At the GGA-PBEsol level, InCu3O2 (P2) shows a unit cell dimension a of 4.651 Å, a unit cell dimension b of 4.185 Å, a unit-cell parameter c of 9.545 Å, a ρ of 6.192 g/cm^3, a ⟨d$_{NN}$⟩ of 1.911 Å and a cell angle beta (conventional cell) of 103.0 °.